compound & space group & system & functional & remark & result & measured \\
\hline
ScInN$_2$ & R$\bar{3}$m & -1% biaxial strain in the (10-10) plane & DFT (PBE) & without LO-TO splitting & highest-frequency Γ mode without LO–TO splitting 574 1/cm & - \\
Sc2TiFeO6 & Amm2 & - & DFT (r2SCAN) & - & E$_f$ -3.07 eV/atom & - \\
ZrSiS (zirconium silicon sulfide) & P4/nmm & +2.4% biaxial strain in the (001) plane & DFT (r2SCAN) & - & strain energy 17.12 meV atom⁻¹; average in-plane stress (σ$_{xx}$ + σ$_{yy}$)/2 (tensile > 0) 6.476 GPa & - \\
Mg2SiO4 & Fd-3m & +3.6% shear strain between [001] and [110] & MACE-MPA-0 (machine-learned potential) & - & wavenumber of the lowest-lying optical phonon at the Brillouin zone centre (negative if imaginary) 189.0 1/cm & - \\
SnSiO$_4$ & C2 & - & DFT (PBE) & - & lattice parameter a 9.143 Å; b lattice parameter 5.272 Å; c 9.175 Å; theoretical density 3.167 g cm⁻³; avg. NN distance r$_{NN}$ 1.768 Å; β (conventional cell) 91.70 ° & - \\
SnSi3O8 & C2 & - & DFT (PBE) & - & average volume per atom 16.4 Å³ per atom & - \\
GaS (gallium(II) sulfide) & - & atomically thin sheet, +1.6% uniaxial strain in its plane, at right angles to a shortest lattice vector & revPBE+D3(BJ) & without LO-TO splitting & highest-frequency Γ mode without LO–TO splitting 367 1/cm & - \\
CrVS4 & P-6m2 & +1.5% biaxial strain in the (0001) plane & PBE+D3(BJ) & - & net magnetic moment μ 0.12 μB/atom & - \\
NaCr$_3$F$_{10}$ & Fdd2 & - & DFT (r2SCAN) & - & net magnetic moment μ 0.21 μB/atom & - \\
LaCuOTe (lanthanum copper oxytelluride) & P4/nmm & - & DFT (PBEsol) & - & wavenumber of the lowest-lying optical phonon at the Brillouin zone centre (negative if imaginary) 23.68 1/cm & - \\
CsHgFeF$_6$ & Imma & - & DFT (r2SCAN) & - & largest single-site spin moment (m$_{max}$) 4.260 μB & - \\
H$_2$CdGeO$_4$ & Pm & - & DFT (PBE) & - & m$_e$* 0.26 m_e & - \\
HfSSe & P3m1 & +3% biaxial strain in the (0001) plane, other dimensions held & PBE0 & - & calculated minimum direct band gap 3.043 eV & - \\
Al$_4$P$_3$As & Amm2 & - & r2SCAN+rVV10 & - & m$_h$* (harmonic average over directions) 0.331 m_e & - \\
CsGeBrI2 & Cm & - & DFT (PBEsol) & - & polycrystalline transverse sound velocity 1.308 km s⁻¹; Debye temperature (elastic) 127.4 K & - \\
InGa3P4 & Amm2 & - & SevenNet-0 (machine-learned potential) & - & average volume per atom 22.2 Å³ per atom & - \\
NbW$_2$MoSe$_8$ & Pmm2 & -1.5% uniaxial strain along [001] & GFN1-xTB (tight binding) & - & average DOS within approximately ±0.4 eV of the Fermi level 0.304 states/eV per atom; strain energy 1.855 meV atom⁻¹; uniaxial stress (tension positive) -2.167 GPa & - \\
fcc titanium & - & - & DFT (PBEsol) & - & average DOS within approximately ±0.2 eV of the Fermi level 1.642 states/eV per atom; average v$_F$ 3.571 10⁵ m/s; Voigt–Reuss–Hill shear modulus 37.21 GPa; VRH Young's modulus 100.7 GPa; C11 139.1 GPa; C12 101.8 GPa & Ti (P63/mmc): Young's modulus = 115.7 GPa (isotropic); Ti (phase not stated): shear modulus = 44 GPa (298 K, from measured Young's modulus and Poisson's ratio, impulse excitation) \\
Ta$_3$TiSe$_8$ & - & atomically thin sheet & DFT (PBE) & doubtful: it includes the strain energy of another functional's geometry & E$_f$ -0.85 eV/atom & - \\
AlGaMgS$_4$ & R3m & - & DFT (LDA) & - & calculated minimum direct band gap 0.360 eV & - \\
Hf4Mo2BN & P-3m1 & - & DFT (PBE) & - & E$_f$ -0.35 eV/atom & - \\
wurtzite AlAs & P63mc & - & DFT (PBEsol) & - & lattice parameter a 4.011 Å; c 6.593 Å; theoretical density 3.685 g cm⁻³; avg. NN distance r$_{NN}$ 2.459 Å; minimum first-shell coordination distance d$_{min}$ of As 2.459 Å; distance from arsenic to the furthest atom in its first coordination sphere 2.469 Å & AlAs (zincblende, F-43m): density = 3.76 g/cm³ \\
LuInO3 & Pnma & - & PBE+D3 & - & average volume per atom 13.1 Å³ per atom & - \\
LiLaV$_2$O$_7$ & I$\bar{4}$m2 & +3% uniaxial strain along [110] & PET-OMat-S (machine-learned potential) & - & strain energy 6.181 meV atom⁻¹; uniaxial stress (tension positive) 5.522 GPa & - \\